Measurements on TiSi2 (Fddd) find a work function of 3.95 eV. With AM05, we obtain for the (001) surface of C54 TiSi2 (Fddd) (12.7 Å film) a work function of 3.4 eV.

Calculations on the (110) surface of CaHfIrZn (F-43m) (9.4 Å film) with RPBE (remark: doubtful: it includes the strain energy of another functional's geometry) yield a surface energy of 0.8 J/m².

With GGA-PBEsol, we obtain for the (0001) surface of Mg3Au (P63/mmc) (4.2 Å film) a work function of 3.0 eV.

With r²SCAN+D3(BJ), we obtain for a neutral Sn vacancy (VSn) in ordered Sn0.5Ge0.5S2 (P3m1) (24-atom supercell, elemental reference states) a defect formation energy of 3.8 eV.

Calculations on Sb3As (R3m) with LDA yield a volume of 27 Å³ per atom.

Calculations on a (001)-oriented CoFe surface (Imma) (11.9 Å thin film) with GGA-PBEsol yield a net moment of 2.2 μB per atom.

In experiments on GaN (P63mc), the ionisation energy is 7.5 eV (p-type; sum of electron affinity and band gap). With GGA-PBE, we obtain for a (10-10)-oriented wurtzite GaN surface (11.2 Å thin film) an ionization potential of 5.7 eV.

Measurements on In2O3 (Ia-3) find an ionisation energy of 8.15 eV. With GGA-PBE, we obtain for a (0001)-oriented corundum-type In2O3 surface (14.5 Å thin film) an ionization potential of 6.3 eV.

As measured, W (Im-3m) has a mean surface energy of 2.9 J/m² (crystal-vapour). With LDA+SOC, we obtain for a (110)-oriented body-centered cubic W surface (8.9 Å thin film) (remark: doubtful: it includes the strain energy of another functional's geometry) a surface energy of 3.7 J/m².

Calculations on a neutral Ge vacancy (VGe) in HfZn2Ge (P4/mmm) (32-atom supercell, elemental reference states) with MACE-MPA-0 (machine-learned potential) yield a defect formation energy of 1.6 eV.

Calculations on a sheet of Mo3WS4Se4 (R3m) (1 layer) with HSE06 (remark: doubtful) yield an ionization potential of 5.6 eV.

With GGA-PBEsol, we obtain for a (010)-oriented PtNiGe2 surface (Pmc21) (6.0 Å thin film) a work function of 4.8 eV.